At the r2SCAN-L level, Sc3CuZn3Si2 (P-62m) shows a formation energy of -0.57 eV/atom.

At the TM level, the (311) fcc silver surface (8.6 Å film) shows an electron work function of 4.24 eV. In the lab, Ag (Fm-3m) shows a work function of 4.3 eV (bulk).

At the r²SCAN level, ScMnGe (Pnma) (remark: not the ground state) shows an atomic volume of 17.6 Å^3/atom.

At the SCAN+rVV10 level, a thin film exposing the (100) face of AgBS2 (about 13 Å thick (on the ordered crystal's own axes), with O for the outermost S) shows an ionization energy of 5.87 eV.

According to GGA-PBEsol, Sb substituting for Se in Gd5Se2O10Br3 (C2/m) (1 in 4) (remark: doubtful) has a computed energy gap between occupied and unoccupied states of 0.189 eV.

At the HSE level, the (10-10) europium surface (P63/mmc) (9.9 Å film) (remark: doubtful: it includes the strain energy of another functional's geometry) shows a surface energy σ of 0.37 J m⁻².

According to HSE, Hg substituting for Ag in chalcopyrite AgGaSe2 (I-42d) (1 in 10) (remark: doubtful) has a substitution energy E_sub of 1.27 eV.

At the LDA level, a two-dimensional structure of As2SSe2 (R-3m) (2 layers) shows an ionization energy of 5.41 eV.

According to HISS, a neutral Te vacancy (site 2 of 5) in HgZn5SeTe5 (Cm) (36-atom cell) has a computed widest gap in the density of states around EF of 1.722 eV and a computed energy gap between occupied and unoccupied states of 1.722 eV.

At the r²SCAN level, the (100) Co2NiAl5 surface (I4mm) (5.9 Å film) shows a surface energy σ of 1.59 J m⁻².

According to r²SCAN, Cu substituting for Ta in M-YTaO4 (C2/c) (25% Cu) (remark: doubtful: the cells may differ in a second way, such as a distortion that only some of them made, so their differences needn't come from the stated change) has an average distance from the impurity site to the 4 nearest atoms of 1.864 Å.

At the r²SCAN level, the (100) NbWMo3 surface (I4mm) (6.3 Å film) shows a density of states within about 0.2 eV of the Fermi energy of 0.963 states/eV per atom.

At the GGA-PBEsol level, V4PdS8 (I-4m2) shows a density of states within about 0.4 eV of the Fermi energy of 0.880 states/eV per atom.

At the GGA-PBEsol level, the (110) surface of Ti3Au5 (P4/mmm) (12.0 Å film) shows a surface energy σ of 1.46 J m⁻².

At the r²SCAN level, a neutral Mo-site vacancy (8-fold site) in TiMo (Pmmn) (32-atom cell) shows a mean outward relaxation of the nearest neighbours around the defect of -0.065 Å and a maximum host-atom displacement of 0.165 Å.

At the r2SCAN0 level, As substituting for N in CuH6N2Br (C2/c) (1 in 12) shows a computed widest gap in the density of states around EF of 4.437 eV and a computed energy gap between occupied and unoccupied states of 4.437 eV.

At the vdW-DF level, VSn2S5Se (Cm) shows a density of states within about 0.2 eV of the Fermi energy of 0.369 states/eV per atom, a spin polarization near the Fermi level of 85.75 % and a largest atomic spin magnetic moment of 1.117 μB.

At the HSEsol level, Sc2BiSbS4 (C2) shows a computed band gap Eg of 0.00 eV.

According to HISS, the (100) Al3AsSb2 surface (I-4m2) (10.6 Å film) has an ionization energy of 5.54 eV.

According to GGA-PBEsol, a neutral N-site vacancy (next to 3 Hf and 3 Zr) in Hf2Zr2N3 (P-1) (28-atom cell, from the pure elements) has an energy of formation of 3.95 eV.

At the GGA-PBEsol level, a neutral C interstitial in SnSi7C8 (C2) (48-atom cell, from the pure elements) shows an energy of formation of 5.49 eV.

According to HSE, the (100) MnAuO3 surface (P21/m) (8.9 Å film) (remark: not the ground state; doubtful: it includes the strain energy of another functional's geometry) has a surface energy σ of 1.39 J m⁻².

At the HSE06+D3(BJ) level, TiSn4S8Se2 (C2/m) shows a computed min. direct gap of 1.492 eV.

According to MS-PBEl, the (0001) surface of Pt2Ga2Al (P-3m1) (10.3 Å film) has a computed band gap Eg of 0.00 eV.

According to HISS, the (10-10) FeCoNi2 surface (P-3m1) (4.3 Å film) has a computed band gap Eg of 0.00 eV.

At the vdW-DF level, a neutral Se vacancy (site 2 of 5) in Nb2Se9 (C2/c) (44-atom cell, Se-rich) (remark: doubtful: it includes the strain energy of another functional's geometry) shows an energy of formation of 0.20 eV.

According to MACE-MPA-0 (machine-learned potential), a neutral Ni-site vacancy in CoNi2 (Immm) (27-atom cell, Ni-rich) has an energy of formation of 1.70 eV.

At the HSE level, Hf2TaRu (P4/mmm) (remark: doubtful: it includes the strain energy of another functional's geometry) shows a formation energy of -0.40 eV/atom.

At the HSE level, Ge substituting for Cu in La2Cu2O5 (Pbam) (1 in 8) (remark: doubtful: the cell isn't fully relaxed) shows a density of states within about 0.4 eV of the Fermi energy of 0.132 states/eV per atom.

According to SevenNet-0 (machine-learned potential), neutral antisite Pt on the Ti sublattice in TiMo5PtAl (Pmm2) (32-atom cell, from the pure elements) has an energy of formation of 0.99 eV.

According to SCAN+rVV10, a neutral O-site vacancy (next to 3 Si) in ZrSi3O8 (Cmmm) (24-atom cell, from the pure elements) (remark: doubtful: it includes the strain energy of another functional's geometry) has an energy of formation of 6.64 eV.

At the r2SCAN+SOC level, the (110) Ta8Ru surface (I4/mmm) (13.8 Å film) shows an electron work function of 4.88 eV.